| Crystal | Functional | Remark | Enthalpy change from reactants to products at 298 K [kJ mol⁻¹] |
|---|---|---|---|
| gas-phase reaction between IrCl(CO)$_{3}$ and SiF$_{2}$ yielding the insertion product Ir(SiClF$_{2}$)(CO)$_{3}$ | PBE0-D3(BJ)//ωB97X-D3(BJ) | the same calculation in ωB97M-V missed its lab check on transition metals' reaction enthalpies | -226.2 |